First-principles data

Formula, Symmetry, Functional, Theoretical minimum direct band gap [eV]
Cd3SSe2, Cc, HSE, 1.69
Al2MgO4, R3m, HSE, 5.27
CaH4O8P2, P-1, HSE, 7.84
HgNa6Te3, P4/nmm, r²SCAN+rVV10, 1.64